Computed values

compound	space group	method	remark	mixing energy relative to BaAlGeH and SrAlGeH in the P3m1 structure [meV per atom]
rhombohedral Ba2SrAl3Ge3H3	R3	SCAN	doubtful: it includes the strain energy of another functional's geometry	2.655